DFT results

[rev-vdW-DF2] CH3(ads) on Ru(10-15) with an initial acetylacetonate coverage of 1.8 per nm², 1.69 nm² cell, acac: acetylacetonate (remark: this method missed its lab check on clean surfaces; the clean surface's cell may differ in width): E_ads − E_ads(clean surface), positive if weaker = -0.10 eV
[rev-vdW-DF2] H adatom on Si-terminated CoSi2(111) at an Si precoverage of 6.1 nm⁻², in-plane cell area 1.49 nm² (remark: this method missed its lab check on clean surfaces; the surface itself rearranges; the clean surface's cell may differ in width): E_ads − E_ads(clean surface), positive if weaker = -0.20 eV